Calculated properties

Calculations on Be1 F6 Si1 (Fm-3m) with r2SCAN0 yield a calculated direct band gap of 12.15 eV and a ρ$_{calc}$ of 3.18 g/cm^3.

Calculations on Cl3 Cr1 Rb1 (P2$_1$/c) with r2SCAN+rVV10 yield a calculated direct band gap of 1.53 eV.

With r2SCAN, we obtain for Na2CaO2 (P-3m1) a net spin moment of 0.00 μB per atom.

Calculations on Cl6 Ta1 Tl1 (F-43m) (spin-paired calculation) with r2SCAN yield an elastic shear modulus of 4 GPa and a tensile modulus of 12 GPa.